- tetrafluorobenzene (C6H2F4) (P21/c): rVV10 (remark: doubtful) hole effective mass (harmonic mean over directions) 3.066 m_e
- C2H6N10O2 (P-1): r2SCAN+D3(BJ) (remark: doubtful) hole effective mass (harmonic mean over directions) 4.908 m_e
- Be2Ge2P3Sb (C2): TASK hole effective mass (harmonic mean over directions) 0.210 m_e
- GaBN2 (P3m1): PBEsol hole effective mass (harmonic mean over directions) 0.710 m_e, Voigt–Reuss–Hill shear modulus 138.1 GPa, polycrystalline Young's modulus (Hill) 349.0 GPa, elastic modulus C11 399.7 GPa, elastic modulus C12 163.9 GPa